Crystal  System  Method  Remark  Removal energy (at the easiest site found, with any ligands taken from the surface) [eV]
silver (100) surface, bare before adsorption, with 12.0 × 10¹⁴ Cl atoms/cm² adsorbed  removal of one surface atom as Ag(g), A = 1.33 nm² per surface cell  rev-vdW-DF2//r2SCAN+rVV10  not checked against measurements; a rebuilt layer, which a real surface needn't reach; an upper bound  2.61